DFT results

With GGA-PBE, we obtain for the (111) surface of ThNi (Pnma) (no spin) an electron work function of 3.59 eV.
With r²SCAN+rVV10, we obtain for ZrAuGa intermetallic (P-6m2) an average volume per atom of 18.3 Å3/atom.
With r²SCAN+rVV10, we obtain for a (110)-oriented surface of YAu intermetallic (Cmcm) an electron work function of 3.90 eV.
With r2SCAN meta-GGA, we obtain for Th3Al4 intermetallic (Immm) a formation energy of -0.42 eV atom⁻¹.
With r²SCAN+rVV10, we obtain for K3OI (Pm-3m) a calculated density of 2.99 g/cm3, an energy above the lowest-energy combination of other phases of -4 meV per atom and an atomization energy per atom of 2.85 eV atom⁻¹.
Calculations on CsIrGe (cesium iridium germanide) (P6_3/mmc) with r2SCAN meta-GGA yield a calculated density of 7.40 g/cm3, an energy above the lowest-energy combination of other phases of 295 meV per atom, an atomization energy per atom of 3.94 eV atom⁻¹ and a density of states at the Fermi level of 0.46 per eV per atom.
Calculations on Zr2Co2In intermetallic (P4/mbm) with r2SCAN meta-GGA yield a formation energy of -0.35 eV atom⁻¹.
With r2SCAN meta-GGA, we obtain for CsLi2Sb (P63/mmc) a magnetic moment of 0.00 μ_B/atom.
With PBE electron-phonon scattering with PBE bands corrected to HSE06, in an energy-diffusion equation, we obtain for a 2H-GaN drift region with a thickness of 20 µm and a doping level of 4 × 10¹⁵ cm⁻³ an electron drift velocity at breakdown of 1.11 10⁷ cm/s.
Calculations on LiAl3Ti2O9 (lithium aluminum titanium oxide) (P-3) with GGA-PBEsol yield a calculated density of 3.89 g/cm3.
With r2SCAN meta-GGA, we obtain for a neutral Si-site vacancy (VSi) in YNbSi (yttrium niobium silicide) (P4/nmm) a formation energy of a vacancy of the most electronegative species of 3.68 eV and a net moment change per monovacancy (ΔM_vac) of 0.20 Bohr magnetons.
With GGA-PBEsol, we obtain for 7 um of 2H-AlN at a doping level of 1E16/cm3 a ΔE vs. binaries of 0.0 meV per atom.
With GGA-PBE, we obtain for SrAgGe (strontium silver germanide) (P6_3/mmc) a calculated density of 5.62 g/cm3, an atomization energy per atom of 3.04 eV atom⁻¹ and a density of states at the Fermi level of 0.81 per eV per atom.
Calculations on BaCuAs (P63/mmc) with GGA-PBE yield a calculated density of 5.98 g/cm3, an energy above the lowest-energy combination of other phases of -51 meV per atom, an atomization energy per atom of 3.57 eV atom⁻¹ and a density of states at the Fermi level of 0.09 per eV per atom.
With HSE06 hybrid DFT, we obtain for NdCdPO (R-3m) (remark: 4f levels left out) a calculated band-gap energy of 1.92 eV.
With r2SCAN meta-GGA, we obtain for a (112)-oriented surface of TbTc2Si2 (terbium technetium silicide) (I4/mmm) an electron work function of 4.31 eV.
Calculations on Mg2SiS4 (Fd-3m) with r²SCAN+rVV10 yield a formation energy of -1.21 eV atom⁻¹.
With our DFT code (PBEsol), we obtain for Si: silicon with 1 Na added and 3 Si removed, in charge state −1, structure 2c40b4 a total energy change from the initial state of -0.73 eV.
With GGA-PBE, we obtain for the (331) surface of C15 Laves phase BaPd2 (Fd-3m) a surface energy of 0.80 J m⁻².
With our DFT code (PBE-D3), we obtain for protonated cadmium-substituted AlAsO4 with the CHA topology a NH3 binding strength of 140 kJ/mol, a H2O binding strength of 82.0 kJ/mol, a PH3 binding strength of 102 kJ/mol and a pore-limiting diameter (PLD) of 2.7 Å.
With r2SCAN meta-GGA, we obtain for BaScPt2 intermetallic (P2_1/m) an average volume per atom of 23.7 Å3/atom.
Calculations on Ca4CdO5 (calcium cadmium oxide) (I4/m) with r²SCAN+rVV10 yield a formation energy of -2.90 eV atom⁻¹.
With r²SCAN+rVV10, we obtain for ZrSeS(10-1) (C2/m) an ionization potential (IP) of 6.11 eV.
With r2SCAN meta-GGA, we obtain for AcMgSi (P4/nmm) a calculated density of 5.85 g/cm3, an energy above the lowest-energy combination of other phases of 8 meV per atom, an atomization energy per atom of 3.81 eV atom⁻¹ and a density of states at the Fermi level of 0.28 per eV per atom.
With r2SCAN meta-GGA, we obtain for ScCu2GeSi (I4mm) a magnetic moment of 0.00 μ_B/atom.
Calculations on CdP2O6 (C2/c) with an optimally tuned hybrid (PBE-based) yield a tuned short-range exact-exchange mixing parameter of 37.5 % and a spread of the Wannier function used for tuning of 1.02 Å².
Calculations on Sc2Ru (I4/mcm) (no spin) with GGA-PBE yield a formation energy of -0.43 eV atom⁻¹.
With r²SCAN+rVV10, we obtain for CaZnN (calcium zinc nitride) (P4/nmm) a formation energy of -0.63 eV atom⁻¹.
With VASP (PBEsol with hybrid band edges), we obtain for 4H-SiC, doped with 10^20.1 cm⁻³ Al, grown at 2050 °C with anion share 1 a log10 of the free hole concentration p in cm⁻³ of 17.69, a log10 of the compensating charge density in cm⁻³ of 17.73 and a dopant chemical potential relative to saturation of -0.0553 eV.
With r2SCAN meta-GGA, we obtain for CsKMg2F6 (P-6m2) a formation energy of -3.47 eV atom⁻¹.
With GGA-PBE, we obtain for Pd grown at 0.001 ML/s on Pd(100) held at 310 K an on-terrace diffusion activation energy Ea of 0.730 eV and an activation energy for step descent of 0.856 eV.
Calculations on MoSbAs (C2/m) with r2SCAN meta-GGA yield a calculated density of 8.52 g/cm3, an energy above the lowest-energy combination of other phases of 64 meV per atom, an atomization energy per atom of 3.82 eV atom⁻¹ and a density of states at the Fermi level of 0.21 per eV per atom.